Calculated properties

Task: estimate the result of a mean-field microkinetic model on optB88-vdW//rev-vdW-DF2 (worse than guessing on published processes) for thermal ALD of Ru on Ru(10-11) from Ru(C2H5)Cp(CO)2, then O2, then H2 (doses: 10 Pa for 2 s then 100 Pa for 10 s then 100 Pa for 10 s, with 5 s purges) (remark: this model missed its lab check; the model has no sink for the precursor's carbon, so any that stays limits growth; saturation is unsure, as dense layers rebuild the surface).
Answer: lowest deposition temperature within the ALD window, scanned from 50 to 400 °C 175 °C